Simulation summary

MgCd2Zn2S5 (space group Imm2), under biaxial strain of +1% in the (001) plane
functional: HSEsol
calculated minimum direct band gap: 2.722 eV
strain energy: 0.913 meV/atom
average in-plane normal stress (+ tensile, − compressive): 0.659 GPa

beryllium telluride (space group P-3m1)
functional: DFT (LDA)
calculated minimum direct band gap: 2.682 eV
expt.: BeTe (zinc blende, F-43m): smallest direct gap 4.1 eV (300 K, optical reflection)